DFT results

ScIn₂AlN₄ [R3m] was studied in DD-RSH-CAM, where its calculated minimum vertical band gap equals 2.892 eV.